Calculated properties

Crystal	Space group	System	Method	Remark	Result
anatase TiO2/GeO2 (100) superlattice	-	1 and 1 cation planes in turn, stress-free, space group P21/m, the ideal anatase cell's axes	PBEsol on r2SCAN+rVV10 geometries	this method missed its lab check	ion-clamped dielectric constant in the a direction 5.34; b-axis optical permittivity 5.40; clamped-ion dielectric constant in the c direction 5.14
a-InGaZnO4 (cooling rate 3 K/ps)	-	24 Zn atoms, defect-free, quenched sample 7	r2SCAN	such values missed their lab check; a learned potential made the glass	avg. ⁶⁷Zn QCC magnitude (C_Q, all sites) 21.1 MHz; mean absolute value of C_Q (e²qQ/h) for ⁶⁷Zn in the 21 ZnO4 polyhedra 21.9 MHz; mean absolute value of C_Q (e²qQ/h) for ⁶⁷Zn in the 3 ZnO5 polyhedra 15.4 MHz
amorphous ternary oxide containing indium and gallium in a mole ratio of 1 to 5	-	Ga atom (neighbours O at 1.89, 1.92, 2.04 and 2.05 Å; H at 1.62 Å; nearest metal Ga at 3.09 Å; 1.62 Å from the defect) at an O vacancy holding one H (charge +1; as H on metal; the missing O was bonded to 1 In and 2 Ga; nearest metals Ga at 1.8 Å, In at 2.2 Å, Ga at 2.3 Å, Ga at 3.4 Å and Ga at 3.7 Å)	r2SCAN	not checked against measurements; a learned potential made the glass; without the cell's charged background, about 0.2 eV higher per unit of positive charge; with the core hole its sign may differ	Ga 1s binding energy shift without final-state effects, relative to the Ga average in the defect-free film 0.35 eV; ΔEB(Ga 1s, initial state) with respect to the same site in the defect-free cell 0.33 eV
decomposition of surface-bound SiICH3 to surface-bound CH3 and SiI on silicon-terminated TaSi2(10-12)	-	-	r2SCAN+rVV10//rev-vdW-DF2	the same calculation in rev-vdW-DF2 missed its lab check; the surface itself rearranges	energy barrier for the surface reaction from the adsorbed initial state 0.90 eV
the gas-phase ion-pair formation e⁻ + FeOBr2 → FeBr2⁺ + O⁻ + e⁻	-	-	B2GP-PLYP-D3(BJ)//ωB97X-D3(BJ)	not checked against measurements; spin-contaminated	thermochemical threshold Eth(0 K) 9.88 eV
a free-standing (112) film of 8 cation layers cut from tetragonal (P42/nmc) ZrO2	-	indexed on a 3.6 × 3.6 × 5.2 Å cell, with 1 HCl taken up on each face per 37 Å² cell	LDA on r2SCAN+rVV10 geometries	not checked against measurements	parent bulk phase energy with the monoclinic (P21/c) bulk set to zero 54.7 meV per cation
gaseous CrO2Me	-	name: methyldioxochromium	ωB97M-V//ωB97X-D3(BJ)	not checked against measurements	EA (adiabatic) 2.95 eV
bare Rh(111)	-	surface Rh atom (bonded to 9 Rh, and to 2 O of the adsorbate; 0.1 Å above the adsorbate-free surface's top heavy atom; one of 2 alike) beside intact adsorbed RuO4, coverage 1.01 per nm²	RPBE ΔSCF on r2SCAN+rVV10 geometries	its lab check passed, but had no case like this; partly dissociated, with a bond stretched by over 18%; at best metastable, as a reacted form is lower	Rh 3d5/2 XPS peak position on a Fermi-referenced binding-energy scale calibrated with one measured line 307.39 eV; ΔBE(Rh 3d5/2) vs. the substrate peak 0.17 eV
ordered Hf0.5Zr0.5O2	Pc, monoclinic	tungsten replacing hafnium (W_Hf), net spin 0 μB at charge +2 and 1 μB at charge +1	r2SCAN	the host also self-traps holes; such energies were too low in their lab check	classical (Franck-Condon) emission energy for radiative hole capture at charge +1 1.58 eV; vertical photoionisation energy for hole release from charge state +2 3.30 eV
gas-phase reaction Si(vinyl)F3 → SiF3 + vinyl	-	-	ωB97M-V//PBE0-D3(BJ)	not checked against measurements	enthalpy of bond dissociation at 298 K 457.9 kJ/mol; ΔG (298 K, 1 bar) 406 kJ/mol; ΔG (500 K, 1 bar) 370 kJ/mol; ΔG (700 K, 1 bar) 334 kJ/mol
gaseous Hf(NCO)	-	name: (isocyanato)hafnium	ωB97X-D3(BJ)	-	R_Hf–N 2.011 Å
(010) 180° DW in polar Pca21-phase Hf0.750Zr0.250O2	-	with the tetragonal pattern reversed and the polar layers in register, which is locally Pbca, one random arrangement of 168 sites	r2SCAN on r2SCAN+rVV10 geometries	not checked against measurements	γDW -24 mJ/m²; mean barrier for the wall to move one step, held flat (with oxygen crossing the cation plane) 263 mJ/m²
adsorbed Si(CH3)3(OC(CH3)(CHC(CH3)(O))) on copper (111)	-	-	rev-vdW-DF2	this method missed its lab check on binding energies	harmonic Gibbs free energy of adsorption at 10 Pa and 200 °C 0.43 eV; harmonic Gibbs free energy of adsorption at 10 Pa and 300 °C 0.72 eV; harmonic Gibbs free energy of adsorption at 10 Pa and 400 °C 1.02 eV
Ru(0001) (clean surface)	-	reaction Hacac → acac* + H* (by O-H scission; Hacac = acetylacetone (enol)), 1.01 nm² cell	r2SCAN+rVV10	not checked against measurements	ΔE_rxn (separated reactants → adsorbed products, surface annealed) -2.69 eV
carbon adsorption system on bcc molybdenum (211) with one adsorbed atom per cell	-	146 Å² surface cell	r2SCAN + Boltzmann transport	this method missed its lab check	diffuse scattering fraction 1 - p (0 for specular scattering) 0.599; current-direction-averaged slope of film resistivity versus inverse thickness per surface, thick-film limit 6.87 μΩ cm nm; (ρ − ρ_bulk)·d per surface of a thick film, current parallel to [1-1-1] 5.91 μΩ cm nm; (ρ − ρ_bulk)·d per surface of a thick film, current parallel to [01-1] 7.84 μΩ cm nm; diffuse-scattering cross-section of a single defect 31.4 Å²; ρt (defective) − ρt (clean), scaled to an areal defect density of 1 nm⁻² 3.61 μΩ cm nm
an adlayer of WCp on W(110)	-	1.78 nm² cell	optB88-vdW//rev-vdW-DF2	not checked against measurements; lies above a mixture of thinner and denser layers in rev-vdW-DF2	E_form per adsorbate (mean, 1.1 nm⁻², reference states W(s), CH4(g), H2(g)) 4.45 eV
OSiO* dissociation to SiO* + O* over the Ru/Si-terminated CsCl-type RuSi(110) slab	-	-	harmonic transition-state theory on optB88-vdW//rev-vdW-DF2	the same calculation in rev-vdW-DF2 missed its lab check on barriers; the surface itself rearranges; a pose that displaces a surface atom is lower	log₁₀ of the forward rate constant kf (s⁻¹) at 200 °C 0.1; log₁₀ of the forward rate constant kf (s⁻¹) at 300 °C 2.4; log₁₀ of the forward rate constant kf (s⁻¹) at 400 °C 4.0
amorphous SiN:H network in which H makes up 20% of the atoms (Si44N62H26 cell)	-	one NO molecule	transition-state theory on r2SCAN+rVV10	not checked against measurements; the glass is a bond-switching model; the search can miss sites where the gas takes an electron or reacts; for the intact gas, which may also react with the glass; uncertain by an order of magnitude or more; a real film may be far more permeable; in some cells the gas is partly an ion, which semilocal DFT favours, or the gas reacts beyond the saddle, or some of the gas's spin passes to the glass	log10 permeability in mol/(m s Pa) at 25 °C (dilute-gas limit, median of 5 cells) -48.0; log10 permeability in mol/(m s Pa) at 200 °C (dilute-gas limit, median of 5 cells) -36.2; log10 permeability in mol/(m s Pa) at 400 °C (dilute-gas limit, median of 5 cells) -30.2
aluminum	Fm-3m, cubic	monovacancy (Vac_Al), in a larger cell of 256 sites	RPBE	the same calculation in r2SCAN missed its lab check on diffusion in compounds, but not in pure metals	formation energy E_f 0.62 eV
silanol-terminated SiO2(101) in the α-cristobalite structure, αOH = 4.9 OH/nm² (single silanols only)	-	reaction O-SiMe2(NMe2)* + OH → O-SiMe(NMe2)(CH2)* + H2O (hydrogen abstraction by a radical; following O-H* + SiMe2(NMe2)2 → O-SiMe2(NMe2)* + HNMe2; the grafted Si is bonded to one O of the surface), 1.63 nm² cell	RPBE//r2SCAN+rVV10	not checked against measurements	net reaction energy including product desorption, from separated reactants to separated products -0.77 eV; reaction energy to the adsorbed product state, referenced to the separated reactants, before desorption -0.76 eV; desorption energy of the gaseous product 0.00 eV
polar Pca2₁ phase of ZrO2 with 6.25 cat.% Al and compensating vacancies on 1.56% of O sites	-	(111) film at 0% biaxial strain, one quasi-random Zr30Al2O63 cell, single domain, axis 1 the long one and 3 along the polarization as counted from fluorite	r2SCAN+rVV10	not checked against measurements	C11 317 GPa; C22 380 GPa; C33 389 GPa; C23 131 GPa; C13 101 GPa; C12 125 GPa
gas-phase ion-pair formation e⁻ + AlMe(CF3) → AlMe⁺ + CF3⁻ + e⁻	-	-	ωB97M-V//ωB97X-D3(BJ)	not checked against measurements	thermochemical threshold Eth(0 K) 7.70 eV
C14 Laves phase KNa2	-	r2SCAN structure	r2SCAN + Boltzmann transport with a constant mean free path	not checked against measurements; a lower, magnetic state may exist	transverse orbital magnetoresistance Δρ/ρ at Bλ = 100 T nm (averaged over three axes) 4.8 %; transverse orbital magnetoresistance Δρ/ρ at Bλ = 1000 T nm (averaged over three axes) 91 %; longitudinal orbital magnetoresistance Δρ/ρ at Bℓ = 100 T nm, averaged over three axes 2.5 %; longitudinal orbital magnetoresistance Δρ/ρ at Bℓ = 1000 T nm, averaged over three axes 34 %
the hcp Ru(0001) / Pnma Rh2Si(010) junction	-	listed from the bottom up, matched at 12:2 surface cells, strained by up to 2.4%, each crystal's close-packed rows turned from the last one's by 3°	RPBE	the same calculation in r2SCAN missed its lab check; an idealized interface	work of adhesion between the lower Ru and the upper Rh2Si 3.35 J m⁻²
Cu2O(100) surface bearing 5.6 bridging OH groups per nm², representing the native oxide of copper	-	reaction [C6H6N]* + MoCl5 → Cl* + [C6H6N]MoCl4 at a full inhibitor layer of aniline (bound by aniline + OH* → C6H6N* + H2O; 4.2 per nm²), less one molecule per cell,, 1.43 nm² cell, gas at 10 Pa	transition-state theory on r2SCAN+rVV10	not checked against measurements; a structure isn't fully relaxed; from a constrained structure, not a true saddle; the adsorbed precursor is ionized, so this holds only at about one per cell; with estimated vibrations	log10 of the prefactor of the reaction from the adsorbed state in s⁻¹ at 400 °C 12.0; log10 of the first-order rate constant for reaction of the adsorbed species, in s⁻¹, at 400 °C -0.2
Si nitride Si-N bond cleavage by H3PO4 + H3O⁺ (SiF3-NHSiH3 cluster, water as solvent)	-	3 further explicit waters, etchant at 1 mol/L, its parts already together, an alternative to the lowest path found, associative path	r2SCAN-D4/SMD//B3LYP-D4	this method missed its lab check; ωB97M-V's Si-N barriers are far below those from measured etch rates	Gibbs energy of activation at 25 °C taken as the largest increase from the reactants or any preceding minimum 55.6 kJ/mol
gas-phase ion-pair formation e⁻ + thiophene → C4H3S⁺ (SMILES [c]1ccsc1) + H⁻ + e⁻	-	-	B2GP-PLYP-D3(BJ)//ωB97X-D3(BJ)	not checked against measurements; a ground state's spin is unsure	thermochemical threshold Eth(0 K) 13.04 eV
gaseous Ru(MeCp)	-	name: (methylcyclopentadienyl)ruthenium	ωB97X-D3(BJ)	-	shortest Ru–C bond length (central atom to ligand) 2.090 Å; longest centre–ligand distance r_max(Ru–C) 2.168 Å
2H-MoSe2	P63/mmc	interstitial B	DD-RSH-CAM	a lower state may be missing; this method missed its lab check	upper limit of the stable charge-state range 1 e; minimum stable charge q_min -1 e
gallium nitride	-	nitrogen vacancy defect paired with iron replacing gallium (Vac_N–Fe_Ga), charge +1, spin 5/2, about Cs symmetry, nucleus: Ga with 4 N at 1.94 to 1.95 Å, 3.19 Å from the atom with the most spin, mean of 2 alike	r2SCAN on HSE06 geometries	the sign means little, as η is near 1	CQ(⁶⁹Ga) 4.24 MHz
amorphous multicomponent oxide with In, Ga and Zn cations in a mole ratio of 3:1:2	-	In atom (bonded to 6 O; 2.64 Å from the defect) at interstitial H (charge -1; as a hydroxyl; nearest metals Zn at 2.3 Å, Zn at 2.5 Å, In at 2.6 Å, In at 2.6 Å and In at 2.9 Å)	r2SCAN	not checked against measurements; a learned potential made the glass; it may ionize in a larger cell; metals trap two of the electrons, and in HSE06 such forms are almost never as stable as charge +1; without the cell's charged background, about 0.2 eV higher per unit of positive charge; with the core hole its sign may differ	In 1s binding energy shift without final-state effects, relative to the In average in the defect-free film 0.20 eV; ΔEB(In 1s, initial state) with respect to the same site in the defect-free cell 0.18 eV
alpha-alumina	-	aluminum vacancy defect paired with carbon replacing aluminum (Vac_Al–C_Al), charge -1, spin 1/2, about C1 symmetry, nucleus: Al with 6 O at 1.80 to 2.05 Å, 1.94 Å from the atom with the most spin	DD-PBE0 on HSE06 geometries	-	aluminum-27 nuclear quadrupole coupling eQV_zz/h 6.15 MHz; atomic spin population (Voronoi partitioning) -0.007 electrons